Calculated properties

Q: What does GGA-PBEsol give for the band of the bend of SiH bonded to Ge and two Si (2 modes per cell) at the reacting site before the step Br* + H* → HBr(g) (at two bonded surface atoms (Ge-Br and Ge-H)) on otherwise hydrogen-covered silicon (110) face (supercell cross-section 1.3 nm²) (remark: not checked against measurements)?
A: The IR intensity per cell from the dynamic dipole normal to the surface is 1.2 km/mol.